Calculated properties

Calculations on interstitial Au in hexagonal GaN (charge 0, spin 1/2, about C1 symmetry, nucleus: Au with 2 N at 1.99 to 2.04 Å and 5 Ga at 2.29 to 2.69 Å, part of the defect, 2.29 Å from the atom with the most spin) with HSE06 (remark: transition-metal guests' couplings missed their lab check) yield a ¹⁹⁷Au hyperfine A-tensor eigenvalue closest to zero of 9.65 MHz, a principal component of the ¹⁹⁷Au HFC tensor with the middle absolute value of 10.2 MHz, a largest-magnitude principal value of the ¹⁹⁷Au hyperfine tensor of 12.3 MHz and a core-polarization term of ¹⁹⁷Au A_iso of -1.32 MHz.